Calculated properties

wurtzite AlN with La on 16.7% of the cation sites, (0001) film at -1% biaxial strain, one quasi-random Al40La8N48 cell, single domain / GGA-PBEsol (remark: the same calculation in r2SCAN+rVV10 missed its lab check) / substrate-clamped piezoelectric constant d33,f in the out-of-plane direction 3.90 pm/V
wurtzite AlN with 16.7% Mg and 16.7% Hf on the cation sublattice, (0001) film at -2% biaxial strain, one quasi-random Al32Mg8Hf8N48 cell, single domain / GGA-PBEsol (remark: the same calculation in r2SCAN+rVV10 missed its lab check) / substrate-clamped piezoelectric constant d33,f in the out-of-plane direction 6.89 pm/V
Pca2₁ Hf0.5Zr0.5O2 with 6.25% Si on the cation sites, (001) film at -2% biaxial strain, one quasi-random Hf15Zr15Si2O64 cell, single domain, axis 1 the long one and 3 along the polarization as counted from fluorite / r²SCAN+rVV10 (remark: not checked against measurements) / substrate-clamped piezoelectric constant d33,f in the out-of-plane direction -3.37 pm/V
wurtzite AlN with Sc on 50% of the cation sites, (0001) film at -3% biaxial strain, one quasi-random Al24Sc24N48 cell, single domain / r²SCAN+rVV10 (remark: not checked against measurements) / substrate-clamped piezoelectric constant d33,f in the out-of-plane direction 12.59 pm/V
Pca2₁ ZrO2 with 12.5% Bi on cation sites, compensated by vacancies on 3.12% of O sites, stress-free, one quasi-random Zr28Bi4O62 cell, single domain, axis 1 the long one and 3 along the polarization as counted from fluorite / GGA-PBEsol (remark: not checked against measurements) / d33,f of a substrate-clamped film along the c axis -7.30 pm/V
wurtzite GaN with La on 8.33% of the cation sites, (0001) film at -2% biaxial strain, one quasi-random Ga44La4N48 cell, single domain / GGA-PBEsol (remark: the same calculation in r2SCAN+rVV10 missed its lab check) / substrate-clamped piezoelectric constant d33,f in the out-of-plane direction 1.92 pm/V
polar orthorhombic (Pca21) Hf0.5Zr0.5O2, (111) film at 0% biaxial strain, one quasi-random Hf16Zr16O64 cell, single domain, axis 1 the long one and 3 along the polarization as counted from fluorite / r²SCAN (remark: not checked against measurements) / substrate-clamped piezoelectric constant d33,f in the out-of-plane direction -2.38 pm/V
wurtzite AlN with Zn on 8.33% of the cation sites and Hf on 8.33% of the cation sites, (0001) film at +2% biaxial strain, one quasi-random Al40Zn4Hf4N48 cell, single domain / GGA-PBEsol (remark: the same calculation in r2SCAN+rVV10 missed its lab check) / substrate-clamped piezoelectric constant d33,f in the out-of-plane direction 9.75 pm/V
Pca2₁ HfO2 with 6.25% Er on cation sites, compensated by vacancies on 1.56% of O sites, (111) film at +2% biaxial strain, one quasi-random Hf30Er2O63 cell, single domain, axis 1 the long one and 3 along the polarization as counted from fluorite / r²SCAN (remark: not checked against measurements) / substrate-clamped piezoelectric constant d33,f in the out-of-plane direction -0.24 pm/V
wurtzite AlN with Ca on 16.7% of the cation sites and Si on 16.7% of the cation sites, (0001) film at -3% biaxial strain, one quasi-random Al32Ca8Si8N48 cell, single domain / LDA (remark: the same calculation in r2SCAN+rVV10 missed its lab check; functionals disagree widely) / substrate-clamped piezoelectric constant d33,f in the out-of-plane direction 2.23 pm/V
Pca2₁ Hf0.5Zr0.5O2 with 6.25% Sr on cation sites, compensated by vacancies on 3.12% of O sites, (111) film at -2% biaxial strain, one quasi-random Hf15Zr15Sr2O62 cell, single domain, axis 1 the long one and 3 along the polarization as counted from fluorite / r²SCAN (remark: not checked against measurements) / substrate-clamped piezoelectric constant d33,f in the out-of-plane direction -5.87 pm/V
wurtzite AlN with In on 33.3% of the cation sites, (0001) film at -1% biaxial strain, one quasi-random Al32In16N48 cell, single domain / r²SCAN (remark: the same calculation in r2SCAN+rVV10 missed its lab check) / substrate-clamped piezoelectric constant d33,f in the out-of-plane direction 3.11 pm/V